When gold(III) phosphate (C2/c) (for T = 600 K) is calculated with r²SCAN, the median speed (heat carriers along the best direction) is 2.3 km/s and the median lifetime (heat carriers along the best direction) is 13 ps. When MgIrO4 (Pnc2) (at 300 K) is calculated with r²SCAN, the median speed (heat carriers along the best direction) is 2.7 km/s and the median lifetime (heat carriers along the best direction) is 18 ps. We ran r2SCAN+rVV10 on paraelectric antimony sulphoiodide (for T = 300 K) and found that its median speed (heat carriers along the best direction) is 1.5 km/s and its median lifetime (heat carriers along the best direction) is 7.4 ps. We ran r²SCAN on CaPtO3 (Cmcm) (for T = 600 K) and found that its median speed (heat carriers along the best direction) is 2.7 km/s and its median lifetime (heat carriers along the best direction) is 5.5 ps. We ran r²SCAN on PtInF6 (P-1) (for T = 300 K) and found that its median speed (heat carriers along the worst direction) is 1.6 km/s and its median lifetime (heat carriers along the worst direction) is 7.2 ps. We ran r2SCAN+rVV10 on BaYCuSe3 (Cmcm) (at 300 K) and found that its median speed (heat carriers along the best direction) is 1.7 km/s and its median lifetime (heat carriers along the best direction) is 9.8 ps. We ran r2SCAN+rVV10 on α-MoO3 (Pnma) (at 300 K) and found that its median speed (heat carriers along the best direction) is 2.9 km/s and its median lifetime (heat carriers along the best direction) is 5.1 ps. We ran r2SCAN+rVV10 on CaSb4Te7 (P-3m1) (at 300 K) and found that its median speed (heat carriers along the worst direction) is 1.1 km/s and its median lifetime (heat carriers along the worst direction) is 46 ps.